At the Boltzmann equation in PET-MAD, on a structure that the potential relaxed and DFT didn't level, BaSn7S8 in Cm (temperature: 300) shows a mean lattice thermal conductivity at 300 K by the Boltzmann equation in a learned potential of 1.00 W/(m K), a lattice thermal conductivity in its best direction at 300 K by the Boltzmann equation in a learned potential of 1.39 W/(m K), a lattice thermal conductivity in its worst direction at 300 K by the Boltzmann equation in a learned potential of 0.53 W/(m K), a ratio of the best direction's lattice thermal conductivity to the worst's at 300 K by the Boltzmann equation in a learned potential of 2.63, a mean lattice thermal conductivity with one isotope of each element at 300 K by the Boltzmann equation in a learned potential of 1.01 W/(m K) and a mean width of the phonons, as a share of their frequency, at 300 K by the Boltzmann equation in a learned potential of 4.08 %.

According to DFT-r2SCAN, Ti₃ReO₈ in No. 10 has a density of 5.99 g/cm³, an energy above competing phases of 32 meV/atom and a cohesive energy of 6.57 eV/atom.

According to DFT-HSE06, CsCuPTe₂Se in No. 14 has a lattice thermal conductivity in its best direction at 300 K by the Boltzmann equation in HSE06 of 0.33 W/(m K).

According to DFT-r2SCAN, CsCl-type ruthenium aluminide has a formation energy of -0.71 eV/atom. In the lab, it shows a formation enthalpy of -120 kJ/mol.

At the DFT-HSE06 level, Zn3H2Br4 in Fdd2 shows a net magnetic moment of 0.00 μB/atom.

According to r²SCAN+rVV10, Cu₄MoO₅ in No. 82 has a formation energy of -1.09 eV/atom.

At the r²SCAN+U level, Tl₂Pb₂Cu₂GeSiO₈ in No. 4 shows a bulk modulus of 18 GPa.

According to r²SCAN, without spin-orbit coupling, averaged at 300 K, over all directions, K₆NaMg₇H₈F₁₃ in No. 25 has a mean hole mass of 1.30 mₑ.

According to r²SCAN with the gap of HSE06, with independent particles, BaLaNb₂O₃N₃ in No. 1 (gap: HSE06, wavelength: 2000, height: 400) has a highest principal refractive index at 2000 nm of 2.75.

According to DFT-r2SCAN, PbBiTe₂ in No. 166 has a net magnetic moment of 0.00 μB/atom.

According to DFT-r2SCAN, SrHfS₃ (strontium hafnium sulfide) in No. 148 has a net magnetic moment of 0.00 μB/atom.

According to DFT-r2SCAN, the (112) facet of ScPtAl in No. 62 has a work function of 4.12 eV.

According to r²SCAN+rVV10, Mo₄C₁₅O₄N₃Cl₈ in No. 38 has a net magnetic moment of 0.00 μB/atom.

At the DFT-HSE06 level, CaMgPdSn in No. 216 shows a calculated band gap of 0.00 eV.

At the DFT-r2SCAN level, MgTcGaAl₃ in No. 182 shows a formation energy of -0.14 eV/atom.

According to an optimally tuned hybrid with spin-orbit coupling, Ag₂Zn₂GeSiTe₆ in No. 4 has a calculated band gap of 1.98 eV.